{"compound": "Li2SrSiO4(1 0 0) slab", "space_group": "Ama2", "method": "r²SCAN", "remark": "may be polar", "surface energy [J m⁻²]": 2.45}
{"compound": "Ni2Sn(10-12) slab", "space_group": "P63/mmc", "system": "NM calculation", "method": "GGA-PBEsol", "surface energy [J m⁻²]": 1.35}
{"compound": "TaPt2(1 1 0) slab", "space_group": "Pnma", "method": "r²SCAN", "surface energy [J m⁻²]": 2.42}
{"compound": "Cs2HgRu(CN)6", "space_group": "Fm-3m", "system": "(210) surface", "method": "r²SCAN", "remark": "perhaps lowered by a distortion", "surface energy [J m⁻²]": 0.42}
{"compound": "ErCl2(3 1 1) slab", "space_group": "F-43m", "method": "r2SCAN+D4", "surface energy [J m⁻²]": 0.47}
{"compound": "La4O4N(10-17) slab", "space_group": "R-3m", "method": "r2SCAN+rVV10", "surface energy [J m⁻²]": 0.94}
{"compound": "Sc2CI2(0001) slab", "space_group": "P-3m1", "method": "r2SCAN+rVV10", "surface energy [J m⁻²]": 0.15}
{"compound": "Li2Mg3Ni(10-12) slab", "space_group": "P-3m1", "system": "NM calculation", "method": "r²SCAN", "surface energy [J m⁻²]": 0.81}
{"compound": "Tl7Pb15Bi5O(01-15) slab", "space_group": "R3m", "method": "r2SCAN+rVV10", "surface energy [J m⁻²]": 0.48}
{"compound": "Y2BeTe4(1 0 1) slab", "space_group": "Pnma", "method": "r2SCAN+rVV10", "surface energy [J m⁻²]": 0.47}
{"compound": "Ba8SnO6(0 1 1) slab", "space_group": "Amm2", "method": "r²SCAN", "surface energy [J m⁻²]": 0.43}
{"compound": "Y2CoRu", "space_group": "Fm-3m", "system": "(311) surface", "method": "r²SCAN", "surface energy [J m⁻²]": 1.49}
{"compound": "Li5W7Si4N18", "space_group": "P3m1", "system": "(0001) surface", "method": "r²SCAN", "surface energy [J m⁻²]": 0.04}
{"compound": "vysotskite (PdS)", "space_group": "P42/m", "system": "(1 0 1) facet", "method": "r²SCAN", "surface energy [J m⁻²]": 0.94}
{"compound": "Mg7VO8(1 0 0) slab", "space_group": "Fm-3m", "method": "r²SCAN", "remark": "may be polar", "surface energy [J m⁻²]": 1.13}
{"compound": "KBa7Bi3Te3(3-1-21) slab", "space_group": "R3", "method": "r2SCAN+rVV10", "surface energy [J m⁻²]": 0.56}